Computed values

When the decomposition of SiH3N(CH3)2* to SiH2N(CH3)2* and H* on the Sc/Si-terminated (010) surface of ScSi indexed with c < a < b is calculated with optB88-vdW//rev-vdW-DF2 (remark: not checked against measurements), the reaction energy at infinite separation of the adsorbed species is -0.26 eV.
We ran RPBE//rev-vdW-DF2 on the reaction Al(CH3)3* → Al(CH3)2* + CH3* on Al-terminated RuAl(100) precovered with 1.9 chd per nm² (1.61 nm² cell, chd: 1,3-cyclohexadiene) (remark: this method puts whole depositions too far uphill; the program warned about an electronic state) and found that its reaction energy at infinite separation of the adsorbed species is 0.13 eV.
When the reaction Al(CH3CH(CH2)CH3)2(dmap)* → Al(CH3CH(CH2)CH3)2* + dmap* on Al-terminated NiAl(100) (dmap: 1-dimethylamino-2-propoxide) is calculated with r²SCAN+rVV10//rev-vdW-DF2 (remark: this method puts whole depositions too far uphill), the reaction energy at infinite separation of the adsorbed species is -0.11 eV.
We ran rev-vdW-DF2 on r²SCAN+rVV10 geometries on the reaction Si-O + CH3OH → Si-OCH3 + H-O of one molecule with one Si-O bond in amorphous SiO2 network averaging 1/6 OH group per Si atom (model stoichiometry Si36O75H6) (one representative site, d(Si–O) = 1.61 Å, ∠Si–O–Si = 156°, attacked Si bound to 4 O, leaving O to 2 Si) (remark: the same calculation in r2SCAN+rVV10 missed its lab check on reaction energies; the glass is a bond-switching model) and found that its energy of reaction from the separated gas molecule and glass, negative when energetically favored is 0.63 eV.